Calculated properties

r2SCAN predicts that the indium-boron pair (In_{Ga}–B_{Ga}) in alpha-GaN (charge 0, C1 symmetry, local vibrational mode: the 3rd highest of 7 found about its light atoms) (remark: the defect has a further local mode, which wasn't calculated; may lie within the host's longitudinal optical band) has a mode kinetic energy fraction on the defect B of 0.29, a normalized kinetic energy distribution (KED) weight in the mode for a neighboring N atom 1.62 Å away from the defect's B of 0.14, a normalized kinetic energy distribution (KED) weight in the mode for a neighboring N atom 1.64 Å away from the defect's B of 0.12, a normalized kinetic energy distribution (KED) weight in the mode for a neighboring N atom 1.68 Å away from the defect's B of 0.10, a squared amplitude of the normalized mass-weighted eigenvector on a N atom close to the defect of 0.09 and an angle of the mode eigenvector to the crystallographic c axis at the defect's boron atom of 17 °. r2SCAN predicts that the hydrogen-magnesium pair (H_{i}–Mg_{In}) in zinc-blende InP (charge 0, C3v symmetry, local vibrational mode: the highest of 8, mainly a stretch of P-H) (remark: the cell may be too small) has a mode kinetic energy fraction on the defect H of 0.97, a squared amplitude of the normalized mass-weighted eigenvector on a P atom 1.41 Å from the defect H of 0.03 and an angle between ⟨111⟩ and the displacement of the defect H atom of 1 °. r2SCAN gives the vacancy-nitrogen pair (V_{Y}–N_{O}) in cubic O3Y2 (charge +4, C1 symmetry, local vibrational mode: the 3rd highest of 6, mostly of atoms other than the defect's N) a normalized kinetic energy distribution (KED) weight in the mode for a neighboring O atom 1.27 Å away from the defect's N of 0.36, a normalized kinetic energy distribution (KED) weight in the mode for a neighboring O atom 1.26 Å away from the defect's N of 0.34 and a normalized kinetic energy distribution (KED) weight in the mode for a neighboring O atom 1.24 Å away from the defect's N of 0.29.